With r2SCAN, we obtain for stannite-type Cu2MgSnSe4 a ρ_calc of 5.07 g/cc, an energy relative to competing phases of 21 meV per atom and a cohesive energy Ec of 3.47 eV/atom. Experiment gives it a density of 5.197 g/cm³ (tetragonal, polycrystal, calculated from X-ray cell).

Calculations on PtTl [P6_3/mmc] with r2SCAN yield a shear modulus G of 31 GPa and an elastic modulus (E) of 85 GPa.

Calculations on Mg5Zr3 [P4/mmm] with r2SCAN yield an E_f of 0.0 eV/atom.

Calculations on Ti2Ni3Cu3 [Pmm2] with revTPSS yield a V/N of 12 A^3/atom.

Calculations on Rb2PbO2 [P-1] with r²SCAN+rVV10 yield a V/N of 24 A^3/atom.

With r2SCAN, we obtain for Ru36O [P3m1] (no spin) an E_f of 0.0 eV/atom.

Calculations on Co13Pt2 [P-1] with r2SCAN yield a compression modulus of 205 GPa.

Calculations on AlSiO3 [P-31m] with r2SCAN yield a V/N of 11 A^3/atom.